Calculated properties

[DFT (r2SCAN)] PbGa4O8 (20-1) (C2/m, No. 12): ionization energy = 8.03 eV
[DFT (r2SCAN)] K2LiVO4 (110) (C2/m, No. 12): ionization energy = 5.13 eV
[r2SCAN+rVV10] Sc2CI2 (0001) (R-3m, No. 166): ionization energy = 4.87 eV
[DFT (r2SCAN)] antiperovskite Sr3GeO (100) (Pnma, No. 62): ionization energy = 1.88 eV
[DFT (r2SCAN)] NaGaGe2O6 pyroxene (110): ionization energy = 7.98 eV
[DFT (r2SCAN)] LiMoS2 (101) (P-1, No. 2): ionization energy = 4.50 eV
[r2SCAN+U+rVV10] Ni3(AsO4)2 (131) (Cmce, No. 64): ionization energy = 6.93 eV
[r2SCAN+rVV10] scheelite-type CaZnF4 (112): ionization energy = 8.44 eV